Q: What does CCSD(T)//ωB97X-D3(BJ) give for dissociative electron attachment to gas-phase FeF₂ yielding F⁻ and FeF (remark: not checked against measurements; a ground state's spin is unsure)?
A: The thermodynamic threshold energy at 0 K is 2.44 eV.